DFT results

Calculations on the reaction Zn-O + NH3 → Zn-NH2 + H-O of one molecule with one Zn-O bond in amorphous Zn2SiO4 (at one 2.07 Å bond picked as typical, with the attacked Zn bonded to 4 O, and the leaving O to 1 Si and 3 Zn at angles of 98°, 113° and 121° to the bond, at the transition state) with r²SCAN+rVV10 (remark: a learned potential made the glass; other bonds change too) yield a Bader effective charge of the Zn being attacked of 1.28 e, a partial charge (Bader) on the leaving O of -1.49 e, a partial charge (Bader) on the molecule's N of -1.31 e and a Bader charge q(H) of the transferred atom of 0.64 e.